Calculated properties

Calculations on La4SbPTe2 in P2/m, #10 with r2SCAN+rVV10 yield a Te 5p-band center vs. EF (occupied states) of -3.63 eV.